We ran r²SCAN on Ni3 Pt2 Si2 [C2/m, No. 12] and found that its bulk modulus is 224 GPa.
We ran PET-OMat-S (machine-learned potential) on Fe substituting for Ru in La5Ru3Al2 [I213] (1 in 12) and found that its substitution energy is 1.1 eV.
We ran vdW-DF on the (001) surface of BaCuBSe3 [C2/m] (21.2 Å film) and found that its electron affinity is 3.2 eV.
When Ca1 Cl3 In1 [Cmcm, No. 63] is calculated with HSE, the computed widest gap near the Fermi level is 4.219 eV and the computed gap between filled and empty levels is 4.219 eV.
When Mo substituting for Nb in NbRhCu4 [F-43m] (1 in 4) is calculated with r²SCAN, the substitution energy is 1.5 eV.
When a neutral Ga-on-In antisite (GaIn) in a sheet of Ga3 In1 S1 Se3 (32-atom cell) is calculated with r²SCAN, the ionization potential is 6.1 eV.
We ran HSE on Al1 Ir4(1 0 1) surface [I4/m, No. 87] (9.7 Å film) and found that its work function is 4.8 eV.
When Cu1 Ge2 Hf2(0 1 0) surface [C2/m, No. 12] (3.8 Å film) is calculated with r²SCAN, the surface energy is 1.8 J/m2.
When Ag2 Al2 O1 S3 [C2, No. 5] is calculated with GGA-PBEsol (remark: doubtful: the cell and its end members may not have kept one structure), the energy of mixing from AgAlS2 and AgAlO2 in the I-42d structure is 26.47 meV/atom.
When Ba1 Bi2 Li2 Sr1 Te6 [Pm, No. 6] is calculated with HSE, the density is 5.821 g/cm³, the mean distance to the nearest neighbour is 2.992 Å, the lattice constant a is 9.382 Å, the lattice constant b is 4.522 Å, the lattice constant c is 9.861 Å and the β of the conventional cell is 104.1 °.
We ran r²SCAN on Ca1 Ni1 Sr1 Zn1 [R3m, No. 160] (remark: doubtful) and found that its mean Fermi velocity is 4.317 10⁵ m/s.
We ran r²SCAN on a neutral Al-on-Nb antisite in Nb2V3Al [R-3m] (24-atom cell, from the pure elements) and found that its formation energy is 0.4 eV.